compound, symmetry, case, theory, result
PdNb₂S₆, "C2/m, no. 12", "point defect Br(S) (site 2 of 3), sublattice concentration 1/18", rev-vdW-DF2, DOS near EF (about ±0.4 eV) 0.187 states/eV per atom
beta′-MoO3, P21/c, "Cd substituting for Mo (4-fold site), 1 in 8", GGA-PBEsol, lattice constant a 7.530 Å; unit cell dimension b 7.729 Å; unit cell dimension c 10.94 Å; mean distance between the dopant and its 4 nearest neighbours 2.137 Å; volumetric strain based on volume per atom 4.952 %